Calculated properties

Crystal & Space group & Method & Result \\
\hline
Li$_{4}$GeIrO$_{6}$ & C2, #5 & r2SCAN meta-GGA & germanium 4s occupation number per atom 0.6; occupied Ge 4s band centre relative to the VBM -8.49 eV; germanium 4p occupation number per atom 0.9; occupied Ge 4p band centre relative to the VBM -6.16 eV; iridium 5d occupation number per atom 6.8; occupied Ir 5d band centre relative to the VBM -3.44 eV \\
Sr3Ir2In2 & Pbcm & r2SCAN meta-GGA & avg. Bader vol. (Sr) 20.8 Å3; avg. Bader vol. (Ir) 33.4 Å3; avg. Bader vol. (In) 31.0 Å3 \\
Ti$_{4}$CrTc$_{5}$ & P4/mmm, #123 & r2SCAN meta-GGA & maximum ρλ over the transport axes 12.2 ×10⁻¹⁶ Ω m²; transport spin polarization P$_{t}$ 3 % \\
C$_{10}$H$_{12}$F$_{2}$O$_{2}$S & P2$_{1}$, #4 & r2SCAN+rVV10 shifted to the HSE06 gap & n(589 nm) at 25° from the a axis 1.64; refractive index along the b axis at 589 nm 1.70; n at 589 nm along the indicatrix axis 29° from the crystallographic c axis 1.83 \\